{"formula": "ordered Pt3Ge1.5Si0.5(010) slab", "sg": "Amm2, No. 38", "case": "d_slab = 5.2 Å", "xc": "DFT-r2SCAN", "near-Fermi-level density of states (DOS, window half-width ≈ 0.2 eV) [states/eV per atom]": 0.390}
{"formula": "LiPrO2", "sg": "P21/c", "xc": "DFT-PBEsol", "cell volume per atom [Å^3/atom]": 11.9}
{"formula": "Nb3ReSe8", "sg": "Cm, No. 8", "case": "free-standing 2D crystal, N = 2 layers", "xc": "r²SCAN+D3(BJ)", "remark": "doubtful", "near-Fermi-level density of states (DOS, window half-width ≈ 0.2 eV) [states/eV per atom]": 0.218, "highest spin moment of any atom [Bohr magnetons]": 0.590}
{"formula": "YSc2GaN4", "sg": "R3m, No. 160", "case": "Y_Ga⁰ defect (site 2 of 2), 48-atom cell, chemical potentials of the pure elements", "xc": "r²SCAN+D3(BJ)", "formation energy [eV]": -2.93}
{"formula": "Sr4Au2N", "sg": "I4/mmm, No. 139", "xc": "DFT-PBEsol", "compression modulus [GPa]": 40}
{"formula": "Heusler LiNi2Ge", "sg": "Fm-3m", "case": "Zn substituting for Ni, 1 in 16", "xc": "DFT-HSE06", "remark": "doubtful: it includes the strain energy of another functional's geometry", "substitution energy E_sub [eV]": 0.57}
{"formula": "ScTiCu4Al2", "sg": "Fddd", "case": "Hf substituting for Sc, 1 in 4", "xc": "DFT-PBEsol", "near-Fermi-level density of states (DOS, window half-width ≈ 0.4 eV) [states/eV per atom]": 0.339}
{"formula": "ordered Ca3Sn0.5Si0.5O", "sg": "Fm-3m, No. 225", "xc": "MS1", "direction-averaged hole mass mh (harmonic mean) [m₀]": 0.079, "mixing energy relative to Ca3SiO and Ca3SnO in the Imma structure [meV atom⁻¹]": 8.072}